Computed values

formula  system  theory  remark  distance from sulfur to the furthest atom in its first coordination sphere [Å]
HgSbSeS₂  two-dimensional crystal, biaxial strain ε∥ = +3.2%  PBEsol  doubtful  2.782